Relaxed structures from a DFT study of a free-standing (001) film of 8 cation layers cut from polar orthorhombic (Pca21) ZrO2; polar axis c, in-plane lattice relaxed, with areas as cut, bare, faces named by its polarization as cut

They can include metastable forms, forms that only their symmetry keeps from distorting, and reference structures, such as a clean host or a free molecule. Many lattices were held, and may come from another functional. Learned potentials proposed many of the starting structures, and made any amorphous part.

A film (32 O and 16 Zr atoms), relaxed in r2SCAN+rVV10 with the lattice free:
48
Lattice="5.1253 0.1121 0 0.1167 5.1333 0 0 0 34.7" pbc="T T F"
O 4.029 3.812 6.99
O 1.243 1.136 7.192
Zr 2.798 5.028 7.939
Zr 0.064 2.447 8.113
O 1.518 3.726 8.715
O 3.643 1.395 9.022
O 3.956 3.989 9.616
O 0.923 1.513 9.953
Zr 2.492 2.796 10.493
Zr 4.755 0.304 10.821
O 1.256 4.079 11.39
O 3.201 1.332 11.805
O 3.673 3.881 12.208
O 0.492 1.051 12.638
Zr 2.163 4.95 13.173
Zr 4.385 2.447 13.555
O 0.854 3.612 14.011
O 2.819 1.324 14.498
O 3.251 3.931 14.865
O 0.088 1.53 15.364
Zr 1.696 2.805 15.811
Zr 3.902 0.295 16.199
O 0.463 4.105 16.7
O 2.363 1.351 17.194
O 2.874 3.896 17.506
O 4.773 1.141 18
Zr 1.334 4.952 18.502
Zr 3.541 2.441 18.889
O 5.149 3.716 19.336
O 1.986 1.315 19.835
O 2.418 3.922 20.202
O 4.383 1.634 20.689
Zr 0.852 2.799 21.145
Zr 3.074 0.296 21.527
O 4.744 4.194 22.063
O 1.564 1.365 22.492
O 2.036 3.914 22.895
O 3.981 1.167 23.31
Zr 0.481 4.941 23.879
Zr 2.745 2.45 24.207
O 4.314 3.733 24.748
O 1.282 1.256 25.085
O 1.594 3.851 25.678
O 3.72 1.52 25.985
Zr 5.174 2.799 26.588
Zr 2.44 0.218 26.761
O 3.995 4.109 27.509
O 1.209 1.434 27.71
